When dangling bond on a silicon atom with two Si and one O nearest neighbors, in the vicinity of the interface of the Si(001)/SiO2/HfO2 stack (0.5 Å into the Si from interface 4, the lower (001) face of Si against SiO2, total charge +1, reaction: Si-H + H on an anion → bare Si + H2) is calculated with HSE06 (remark: one path at one site in one model; this method missed its lab check), the energy of the transition state relative to the neutral dangling bond alone, H2 in the gas and a hole at the valence edge of Si is 0.21 eV and the energy of the final state relative to the neutral dangling bond alone, H2 in the gas and a hole at the valence edge of Si is -0.37 eV.
When a Si dangling bond (backed by three Si, a model of the Pb1 centre) near the interface of (001) silicon with a Si4O5N2 overlayer (1.0 Å into the Si from interface 2, total charge +1, reaction: Si-H + H in a bond of the channel → bare Si + H2) is calculated with r2SCAN (remark: one path at one site in one model; the H2 is bound to the site; the same calculation in HSE06 missed its lab check), the energy of the transition state relative to the neutral dangling bond alone, H2 in the gas and a hole at the valence edge of Si is 0.71 eV and the energy of the final state relative to the neutral dangling bond alone, H2 in the gas and a hole at the valence edge of Si is 0.29 eV.
We ran r2SCAN on a near-interface Si dangling-bond defect backed by one Si and two O in SiO2 on Si(001) (model 2) (0.9 Å into the amorphous SiO2 from interface 1, total charge +1, reaction: Si-H + H on an anion → bare Si + H2) (remark: one path at one site in one model; the bonds that change differ from those named; the same calculation in HSE06 missed its lab check) and found that its energy of the transition state relative to the neutral dangling bond alone, H2 in the gas and a hole at the valence edge of Si is 0.07 eV.
We ran HISS on a Si dangling bond with three Si back-bonds in the near-interface region of Si(001) covered by HfO2 (0.6 Å into the Si from interface 1, the upper (001) face of Si against HfO2, total charge +1, reaction: among the atoms of Si-H + H on an anion, a step that breaks Si-H and O-H and forms Si-H and O-H) (remark: one path at one site in one model; a more direct path may be much lower; the same calculation in HSE06 missed its lab check) and found that its energy of the transition state relative to the neutral dangling bond alone, H2 in the gas and a hole at the valence edge of Si is -0.14 eV.